formula	space group	functional	linear dichroism of the O K edge [Mb]	depth of the O K edge's first peak under the conduction band by the Bethe-Salpeter equation [eV]
Sr₂CuO₂Cl	No. 166	BSE on r2SCAN	1.72	1.5
SrPt3O6	Cmmm	BSE on r2SCAN	4.52	0.0
K₃LiP₂O₇	No. 20	BSE on r2SCAN	2.16	0.7
Rb3TlO3	P21/c	BSE on r2SCAN	3.12	0.8
YScO₃	No. 62	BSE on r2SCAN	1.18	1.1
Aurivillius-phase SrBi2Ta2O9	Cmc21	BSE on r2SCAN	1.02	-0.1
BaSrTi₂O₆	No. 107	BSE on r2SCAN	1.25	0.2
ilmenite-type ZnTiO₃	No. 148	BSE on r2SCAN	1.17	1.5